DFT results

TiFe14Si(010) slab [Cmmm] by r2SCAN -> E_surf 2.41 J/m²
Ca3NbO6 [Cmc21] by HSE06, on the structure from r2SCAN, of the electrons alone, at long wavelengths -> optical birefringence 1.550, refractive index n 2.393
Sc2InTe [R-3m] by r2SCAN -> B0 64 GPa
LiCaMgSiN3(11-2) slab [C2/m] by r2SCAN -> E_surf 1.23 J/m²